DFT results

formula  space group  theory  atomic volume [Å³/atom]
HfTa2W4  R3  r²SCAN  18
BiFeInTe4  P21/c  r²SCAN+rVV10  35